* Cu₂Ge₂La (100) surface [I4/mmm, no. 139], 8.5 Å thick film: PET-OMat-S (machine-learned potential) surface energy σ 1.21 J m-2
* GeSi₁₁ [P3m1, no. 156]: LDA cell parameter a 3.818 Å, unit-cell edge length c 18.94 Å
* Al₂N₅Sc₃ [Immm, no. 71]: r²SCAN average volume per atom 10.2 Å^3/atom
* Ta2MoCN2 [Amm2]: r²SCAN formation energy -0.90 eV atom⁻¹
* BaCaS₂ (112̄0) surface [R3̄m, no. 166], 4.2 Å thick film: PBEsol VBM depth below vacuum 4.47 eV
* O₄SiSn [P2₁, no. 4], P-on-O substitution (site 1 of 4), 1-in-16 replacement: PBEsol computed maximum gap around the Fermi energy 1.063 eV, computed energy of the lowest unoccupied state relative to the highest occupied state 1.063 eV
* MoTe₈Zr (100) surface [P422, no. 89], 13.1 Å thick film: revPBE mean density of states in a window of roughly ±0.2 eV centred on EF 0.646 states/eV per atom
* GeSi5 [P3m1], (11-20) surface, 7.7 Å film, hydrogen-capped: PBEsol conduction band minimum below the vacuum level 3.56 eV